4H-SiC, N_C–O_C pair, hexagonal and quasi-cubic C sites, net spin 1 μB at charge 0 and 0 μB at charge -1, metastable configuration at charge 0
functional: r2SCAN
remark: one charge is never the lowest (negative U); it has rearranged away from the named sites; one vibration describes it poorly; from an extrapolated curve; such barriers missed their lab check, and real ones can be far lower
non-radiative electron-capture barrier by Marcus theory, starting from charge state 0: 0.11 eV
Marcus-theory energy barrier to hole capture, initial charge -1: 0.65 eV

diamond cubic Si in Fd-3m, B on Si's site next to Se on Si's site, net spin 0 μB at charge +1 and 1 μB at charge 0
functional: HISS
remark: such barriers missed their lab check, and real ones can be far lower
non-radiative electron-capture barrier by Marcus theory, starting from charge state +1: 0.38 eV

ZnGaInO4 in P2/m, Hf_In–V_Ga pair, cation-ordered structure, In site coordinated by 6 O, average distance 2.19 Å, total magnetic moment 2 μB for q = 0 and 1 μB for q = -1
functional: HSE06
remark: one charge is never the lowest (negative U); such barriers missed their lab check, and real ones can be far lower
non-radiative electron-capture barrier by Marcus theory, starting from charge state 0: 0.20 eV
Marcus-theory energy barrier to hole capture, initial charge -1: 0.00 eV

monoclinic HfO2 in P2_1/c, Si_Hf–Si_Hf pair, spin magnetic moments of 0 and 1 μB in charge states -2 and -3, respectively, metastable in charge state -2
functional: r2SCAN
remark: a lower electronic state was found; one charge is never the lowest (negative U); the pair isn't bound at some charges; other motions may carry the capture; one vibration describes it poorly; one charge would lose its carrier to a band; the host also self-traps holes; from an extrapolated curve; such barriers missed their lab check, and real ones can be far lower
Marcus-theory energy barrier to hole capture, initial charge -3: 1.15 eV

wurtzite GaN in P63mc, B on Ga's site next to Li on Ga's site, net spin 1 μB at charge +1 and 0 μB at charge 0, in a metastable form at charge +1
functional: HSE06
remark: the same atoms are lower as another defect; from an extrapolated curve; such barriers missed their lab check, and real ones can be far lower
non-radiative electron-capture barrier by Marcus theory, starting from charge state +1: 2.00 eV
Eb,p (classical, CC diagram, q = 0 before capture): 0.03 eV
Marcus-theory energy barrier to hole capture, initial charge 0: 0.05 eV

alpha-Al2O3 in R-3c, As on Al's site, net spin 0 μB at charge -2 and 1 μB at charge -3
functional: DD-r2SCAN
remark: one charge is never the lowest (negative U); the carrier changes its orbital on the way; such barriers missed their lab check, and real ones can be far lower
non-radiative electron-capture barrier by Marcus theory, starting from charge state -2: 0.06 eV

ordered Hf0.5Zr0.5O2 in Pc, Ge_Hf, total spin moment of 0 μB in the 0 charge state and 1 μB in the -1 charge state
functional: HSE06
remark: one charge is never the lowest (negative U); one vibration describes it poorly; the host also self-traps holes; from an extrapolated curve; such barriers missed their lab check, and real ones can be far lower
Marcus-theory energy barrier to hole capture, initial charge -1: 0.76 eV

hexagonal La2O3, Fe_La, total spin moment of 4 μB in the -1 charge state and 3 μB in the -2 charge state
functional: DD-r2SCAN
remark: it has rearranged away from the named sites; a real capture probably passes through an excited state; one vibration describes it poorly; the host also self-traps holes; from an extrapolated curve; such barriers missed their lab check, and real ones can be far lower
Marcus-theory energy barrier to hole capture, initial charge -2: 1.72 eV

bixbyite In2O3 in Ia-3, C_O–H_i pair, spin magnetic moments of 0 and 1 μB in charge states +3 and +2, respectively, metastable in charge state +3
functional: HISS
remark: it has rearranged away from the named sites; one charge is never the lowest (negative U); such barriers missed their lab check, and real ones can be far lower
non-radiative electron-capture barrier by Marcus theory, starting from charge state +3: 0.02 eV

beta-Ga2O3 in C2/m, Zr_Ga–V_Ga pair, on Ga bonded to 4 O at 1.84 Å on average and Ga bonded to 4 O at 1.84 Å on average, magnetization 2 μB per cell at charge 0 and 1 μB per cell at charge -1
functional: HSE06
remark: it has rearranged away from the named sites; one charge is never the lowest (negative U); the carrier changes its orbital on the way; the host also self-traps holes; such barriers missed their lab check, and real ones can be far lower
Marcus-theory energy barrier to hole capture, initial charge -1: 0.08 eV

ZB GaAs, Te_As–V_As pair, total spin moment of 0 μB in the +2 charge state and 1 μB in the +1 charge state
functional: HISS
remark: one charge is never the lowest (negative U); other motions may carry the capture; such barriers missed their lab check, and real ones can be far lower
non-radiative electron-capture barrier by Marcus theory, starting from charge state +2: 0.06 eV

wurtzite AlN in P6_3mc, Pt_Al, total spin moment of 1 μB in the +2 charge state and 2 μB in the +1 charge state
functional: DD-r2SCAN
remark: such barriers missed their lab check, and real ones can be far lower
Marcus-theory energy barrier to hole capture, initial charge +1: 0.05 eV